Calculated properties

With r2SCAN, we obtain for SmCr4Al8 (I4/mmm) a G of 86 GPa and a Young's modulus of 199 GPa.
Calculations on BaSiTe<sub>3</sub> (P-1, #2) with r2SCAN+rVV10 yield a crystallographic density D<sub>x</sub> of 5.11 g/cm3, a decomposition energy (negative if stable) of 65 meV/atom and an energy of cohesion of 3.79 eV atom⁻¹.
Calculations on BaCuTeF (P2<sub>1</sub>/m, #11) with r2SCAN+rVV10 yield a crystallographic density D<sub>x</sub> of 6.40 g/cm3 and an energy of cohesion of 4.60 eV atom⁻¹.
Calculations on Fe<sub>3</sub>SnGe<sub>2</sub> (P6/mmm, #191) with r2SCAN with spin-orbit coupling in second variation yield a r2SCAN orbital moment on the atom with the largest magnetic moment of 0.048 Bohr magnetons.